DFT results

We ran r²SCAN on the (010) facet of AgBiNb<sub>4</sub>W<sub>2</sub> (Cmcm) and found that its r2SCAN E<sub>ads</sub>(H<sub>2</sub>O, molecular) is -0.28 eV.
We ran r²SCAN+rVV10 on AsCaGe (P2<sub>1</sub>/m) and found that its ΔE<sub>f</sub> is -0.75 eV per atom.